First-principles data

With r2SCAN+rVV10, we obtain for a neutral O vacancy (site 2 of 2) in Sc2PbZrO6 (R3) (30-atom cell, from the pure elements) a formation enthalpy of 5.97 eV.
Calculations on a Si-on-C substitution (SiC) (site 1 of 2) in rhombohedral Ti5C3P2 (R-3m, rhombohedral) (1 of 12 replaced) with PBEsol yield a ΔE_sub of 2.74 eV.
Calculations on the neutral Li interstitial (Li_{i}) in trigonal V2SnO6 (P-31m, trigonal) (27-atom host supercell, chemical potentials taken from the elemental phases) with WC (remark: doubtful: it includes the strain energy of another functional's geometry) yield a formation enthalpy of -1.17 eV.
With mBEEF, we obtain for Sc2CoSi2 (C2/m) a N(E) within ~0.4 eV of E_F of 0.647 states/eV per atom.
Calculations on a Rh-on-Sr substitution (RhSr) (17-fold site) in beta-strontium orthosilicate (1 of 8 replaced) with optB86b-vdW (remark: doubtful) yield a computed largest spacing between adjacent energy levels near the Fermi level of 1.327 eV.
With optB88-vdW, we obtain for monoclinic Hf2Pt3S7Se3 (Cm, monoclinic) (remark: doubtful: it includes the strain energy of another functional's geometry) a heat of formation of -0.94 eV atom⁻¹.
With r2SCAN, we obtain for Heusler Ni2MnSn(110) surface (6.3 Å thick layer) (remark: doubtful: it includes the strain energy of another functional's geometry) a γ_surf of 1.30 J m⁻².
Calculations on tetragonal Fe3Co (P4/nmm, tetragonal) with EAM (force field) yield an average volume per atom of 11.5 Å3/atom.
Calculations on cubic ordered In0.875Al0.125 (Fm-3m, cubic) with r2SCAN yield an a-axis length of 9.292 angstrom.
Calculations on a P-on-S substitution (PS) in tetragonal SrCuSF (P4/nmm, tetragonal) (1 of 8 replaced) with WC (remark: doubtful) yield a net spin magnetization integrated over the cell of 0.234 Bohr magnetons and a highest spin moment of any atom of 0.054 Bohr magnetons.
With WC, we obtain for the (001) facet of cubic cadmium hexafluorozirconate (CdZrF6) (Fm-3m, cubic) (16.9 Å thick layer) an electron affinity χ of 4.10 eV.
Calculations on the neutral Co vacancy (VCo) (next to 8 Co and 4 Cu) in tetragonal Co3Cu (P4/mmm, tetragonal) (simulation box of 32 atoms) with r2SCAN yield a N(E) within ~0.4 eV of E_F of 0.740 states/eV per atom, a spin polarization near E_F of -64.94 %, a net spin magnetization integrated over the cell of 41.77 Bohr magnetons and a highest spin moment of any atom of 1.956 Bohr magnetons.
With PBEsol, we obtain for a Cd-on-Al substitution (CdAl) (12-fold site) in monoclinic Co5Al6 (C2/m, monoclinic) (1 of 18 replaced) a ΔE_sub of 1.90 eV.
Calculations on trigonal AuNiBi2 (P-3m1, trigonal) with PBEsol+DMFT yield a computed band gap of 0.00 eV.
Calculations on orthorhombic V5Co(010) surface (Cmmm, orthorhombic) (12.2 Å thick layer) with LDA yield a work function φ of 4.56 eV.
With PET-MAD-S 1.6 (machine-learned potential), we obtain for tetragonal ScZr2Zn5(100) surface (I4/mmm, tetragonal) (8.9 Å thick layer) a γ_surf of 1.56 J m⁻².
With rSCAN, we obtain for hexagonal Mg3Y3PtCu2 (P-62m, hexagonal) a N(E) within ~0.4 eV of E_F of 0.859 states/eV per atom.
Calculations on CdZnSSe (Pm) with MACE-MPA-0 (machine-learned potential) yield an average volume per atom of 24.9 Å3/atom.
Calculations on a Te-on-S substitution (TeS) (next to 6 Mg) in hexagonal MgPbSSe (P-6m2, hexagonal) (1 of 8 replaced) with LDA (remark: doubtful: it includes the strain energy of another functional's geometry) yield a ΔE_sub of 1.24 eV.
With r2SCAN, we obtain for Al substituting for In (site 2 of 4) in Ba2In5Ga3 (C222) (1 in 15) an a-axis length of 6.799 angstrom, a b-axis length of 6.810 angstrom, a c-axis length of 11.61 angstrom, an average of the 4 shortest interatomic distances from the doping site of 2.867 angstrom and a volumetric strain based on volume per atom of -1.072 %.
Calculations on trigonal La5YO9 (P31m, trigonal) with HSE06 yield a computed largest spacing between adjacent energy levels near the Fermi level of 5.282 eV and a computed occupied-unoccupied gap of 5.282 eV.
With HSEsol, we obtain for orthorhombic V11Cr(010) surface (Cmmm, orthorhombic) (6.3 Å thick layer) a work function φ of 5.09 eV.
Calculations on RbLi2BiCl6 (R-3) with PBEsol yield a lowest ω_opt(Γ) (< 0 if imaginary) of 45.09 cm^-1.
Calculations on the neutral Sb vacancy (VSb) (site 2 of 3) in monoclinic Ga6PAs2Sb3 (Cm, monoclinic) (36-atom host supercell, chemical potentials taken from the elemental phases) with HSE06 (remark: doubtful: it includes the strain energy of another functional's geometry) yield a formation enthalpy of 3.09 eV.